According to rev-vdW-DF2//r²SCAN+rVV10, AsCl₃ adsorbed on silanol-terminated α-cristobalite SiO₂(101), 4.9 single (non-geminal) silanols per nm² (molecular adsorption, coverage 0.61 nm⁻²) (remark: the same calculation in r2SCAN+rVV10 missed its lab check) has an energy of adsorption, negative when adsorption is favorable of -0.51 eV.